B₂CrO₄ [C2/c] by r2SCAN+U -> effective electron mass at 2° to the a direction 1.3 m0, effective mass of electrons along the crystallographic b axis 1.4 m0, electron mass 2° off the ab-plane normal 7.3 m0
Rb3Mn2SnCl9 [P-3m1] by r2SCAN+U+rVV10 -> electron mass m* in the basal (ab) plane 0.81 m0, electron effective mass along the c axis 1.0 m0
IrSb3S6 [P21/m] by r2SCAN+rVV10 -> effective mass of electrons along the crystallographic b axis 0.53 m0, effective electron mass at 5° to the a direction 0.63 m0, electron mass 5° off the ab-plane normal 1.2 m0
BiInS₂Se [P2₁/m] by r2SCAN+rVV10 -> effective mass of electrons along the crystallographic b axis 0.19 m0, m_e* (⊥ bc) 0.50 m0, electron effective mass along the c axis 0.54 m0
K4ZnAs2 [R-3m] by r2SCAN+rVV10 -> electron mass m* in the basal (ab) plane 0.29 m0, electron effective mass along the c axis 0.24 m0
CsGeOS₂Tl [C2/m] by r2SCAN+rVV10 -> effective electron mass at 3° to the a direction 0.41 m0, electron mass 3° off the ab-plane normal 0.93 m0, effective mass of electrons along the crystallographic b axis 2.6 m0
Bi3InTe6 [R3m] by r2SCAN+rVV10 -> electron mass m* in the basal (ab) plane 0.22 m0, electron effective mass along the c axis 0.20 m0
C₄H₄ClN₃ [Cmce] by r2SCAN+rVV10 -> effective mass of electrons along the crystallographic b axis 1.5 m0, electron effective mass m_e* along the a direction 1.6 m0, electron effective mass along the c axis 4.3 m0
NaHS3 [P21] by r2SCAN -> m_e* along [101] 0.33 m0, effective mass of electrons along the crystallographic b axis 3.0 m0, m_e* along [101̄] 4.0 m0
Ba₃Rb₂S₆U [C2/m] by r2SCAN+rVV10 -> conduction-band effective mass at 3° from the c axis 3.3 m0, effective mass of electrons along the crystallographic b axis 30 m0
Ag₂F₄Pd [I4/mmm] by r2SCAN -> electron mass m* in the basal (ab) plane 0.75 m0, electron effective mass along the c axis 1.1 m0
C₂₆H₁₉N₃O₆ [C2] by r2SCAN+rVV10 -> electron effective mass along the c axis 1.9 m0
AgCl₆Sn [C2/m] by r2SCAN+rVV10 -> conduction-band effective mass at 6° from [101] 3.4 m0, effective mass of electrons along the crystallographic b axis 14 m0
Ba₃O₅V [P4/ncc] by r2SCAN+U -> electron mass m* in the basal (ab) plane 3.8 m0, electron effective mass along the c axis 6.3 m0
BaCaZr8(PO4)12 [P-1] by r2SCAN -> electron effective mass at 22° from the b axis 6.9 m0, conduction-band effective mass at 11° from [011] 25 m0
C₁₆H₁₀Cl₄O₆Zn [P1̄] by r2SCAN+rVV10 -> conduction-band effective mass at 6° from [11̄0] 3.4 m0, effective electron mass at 25° to the a direction 7.9 m0